DFT results

We ran DFT (r2SCAN) on BaNi<sub>2</sub>Si<sub>2</sub> (space group #129) and found that its states at the Fermi level per eV per atom of its element (Ba 5d) is 0.39, its states at the Fermi level per eV per atom of its element (Ni 3d) is 0.43 and its states at the Fermi level per eV per atom of its element (Si 3p) is 0.40.

When CuGa<sub>5</sub>Mg<sub>4</sub> (space group #79) is calculated with DFT (r2SCAN), the states at the Fermi level per eV per atom of its element (Cu 3d) is 0.060, the states at the Fermi level per eV per atom of its element (Ga 4s) is 0.032 and the states at the Fermi level per eV per atom of its element (Ga 4p) is 0.36.

When SmOs2 (space group P63/mmc) is calculated with DFT (r2SCAN), the states at the Fermi level per eV per atom of its element (Sm 5d) is 0.40 and the states at the Fermi level per eV per atom of its element (Os 5d) is 1.16.

When GaInNi<sub>2</sub> (space group #123) is calculated with DFT (r2SCAN), the states at the Fermi level per eV per atom of its element (Ni 3d) is 0.50, the states at the Fermi level per eV per atom of its element (In 5s) is 0.047, the states at the Fermi level per eV per atom of its element (In 5p) is 0.26, the states at the Fermi level per eV per atom of its element (Ga 4s) is 0.038 and the states at the Fermi level per eV per atom of its element (Ga 4p) is 0.23.

We ran DFT (r2SCAN) on EuRhIn (space group Pnma) and found that its states at the Fermi level per eV per atom of its element (Eu 5d) is 0.38, its states at the Fermi level per eV per atom of its element (Eu 4f) is 0.89, its states at the Fermi level per eV per atom of its element (Rh 4d) is 0.49, its states at the Fermi level per eV per atom of its element (In 5s) is 0.056 and its states at the Fermi level per eV per atom of its element (In 5p) is 0.45.

When Ag<sub>5</sub>In<sub>3</sub>Mg<sub>2</sub> (space group #12) is calculated with DFT (r2SCAN), the states at the Fermi level per eV per atom of its element (Ag 4d) is 0.038, the states at the Fermi level per eV per atom of its element (In 5s) is 0.087 and the states at the Fermi level per eV per atom of its element (In 5p) is 0.41.

When RhTa (space group #123) is calculated with DFT (r2SCAN), the states at the Fermi level per eV per atom of its element (Ta 5d) is 0.87 and the states at the Fermi level per eV per atom of its element (Rh 4d) is 0.37.

When Ba<sub>2</sub>Mo<sub>15</sub>Se<sub>19</sub> (space group #167) is calculated with DFT (r2SCAN), the states at the Fermi level per eV per atom of its element (Ba 5d) is 0.082, the states at the Fermi level per eV per atom of its element (Mo 4d) is 0.79 and the states at the Fermi level per eV per atom of its element (Se 4p) is 0.33.

We ran DFT (r2SCAN) on Hf<sub>3</sub>Rh<sub>2</sub>V (space group #123) and found that its states at the Fermi level per eV per atom of its element (Hf 5d) is 0.65, its states at the Fermi level per eV per atom of its element (V 3d) is 0.68 and its states at the Fermi level per eV per atom of its element (Rh 4d) is 0.42.

We ran r²SCAN+rVV10 on Ba2SnTeSe5 (space group Cmc21) and found that its states at the Fermi level per eV per atom of its element (Ba 5d) is 0.029, its states at the Fermi level per eV per atom of its element (Sn 5s) is 0.13, its states at the Fermi level per eV per atom of its element (Sn 5p) is 0.12, its states at the Fermi level per eV per atom of its element (Te 5s) is 0.008, its states at the Fermi level per eV per atom of its element (Te 5p) is 0.24 and its states at the Fermi level per eV per atom of its element (Se 4p) is 0.090.

When MnPd<sub>9</sub>Sn<sub>2</sub> (space group #123) is calculated with DFT (r2SCAN), the states at the Fermi level per eV per atom of its element (Mn 3d) is 0.20, the states at the Fermi level per eV per atom of its element (Pd 4d) is 0.57, the states at the Fermi level per eV per atom of its element (Sn 5s) is 0.096 and the states at the Fermi level per eV per atom of its element (Sn 5p) is 0.21.

When CuGa<sub>2</sub>Y (space group #63) is calculated with DFT (r2SCAN), the states at the Fermi level per eV per atom of its element (Y 4d) is 0.72, the states at the Fermi level per eV per atom of its element (Cu 3d) is 0.12, the states at the Fermi level per eV per atom of its element (Ga 4s) is 0.025 and the states at the Fermi level per eV per atom of its element (Ga 4p) is 0.37.

When NiPdRhS<sub>4</sub> (space group #74) is calculated with DFT (r2SCAN), the states at the Fermi level per eV per atom of its element (Ni 3d) is 0.31, the states at the Fermi level per eV per atom of its element (Pd 4d) is 0.67, the states at the Fermi level per eV per atom of its element (Rh 4d) is 0.43 and the states at the Fermi level per eV per atom of its element (S 3p) is 0.42.

When AuCaIn<sub>4</sub> (space group #63) is calculated with DFT (r2SCAN), the states at the Fermi level per eV per atom of its element (Ca 3d) is 0.23, the states at the Fermi level per eV per atom of its element (Au 5d) is 0.050, the states at the Fermi level per eV per atom of its element (In 5s) is 0.072 and the states at the Fermi level per eV per atom of its element (In 5p) is 0.21.

We ran DFT (r2SCAN) on Ga<sub>2</sub>In<sub>2</sub>Sn (space group #12) and found that its states at the Fermi level per eV per atom of its element (In 5s) is 0.11, its states at the Fermi level per eV per atom of its element (In 5p) is 0.26, its states at the Fermi level per eV per atom of its element (Ga 4s) is 0.078, its states at the Fermi level per eV per atom of its element (Ga 4p) is 0.24, its states at the Fermi level per eV per atom of its element (Sn 5s) is 0.075 and its states at the Fermi level per eV per atom of its element (Sn 5p) is 0.35.

We ran DFT (r2SCAN) on PtAg3 (space group Pm-3m) and found that its states at the Fermi level per eV per atom of its element (Pt 5d) is 0.23 and its states at the Fermi level per eV per atom of its element (Ag 4d) is 0.063.